Computed values

r²SCAN run on ScInSn [#14] finished: mean Bader basin volume V_Bader of Sc = 13.1 Å^3, mean Bader basin volume V_Bader of In = 26.3 Å^3, mean Bader basin volume V_Bader of Sn = 32.1 Å^3
r²SCAN run on SrMgIr [#62] finished: ΔEf = -0.26 eV/atom
HSE06 run on Pb₂AcUS₆ [#146] finished: theoretical minimum vertical gap between the valence and conduction bands = 2.18 eV
r²SCAN run on Ba₃Zn₂Ga₄ [#187] finished: cell volume per atom = 28.7 A^3/atom